According to HSE06@PBE, MgSiO3(100) in C2/m (20.7 Å film) has an EA of 2.82 eV. According to vdW-DF-cx, wurtzite LiCl(11-20) (11.8 Å film) has a valence band maximum below the vacuum level of 7.48 eV. At the rev-vdW-DF2 level, a two-dimensional crystal of 2H-WTe2 (2 layers) shows an EA of 3.84 eV. At the vdW-DF level, Na3LiS4(11-20) in P-6m2 (4.3 Å film) shows a valence band maximum below the vacuum level of 3.77 eV.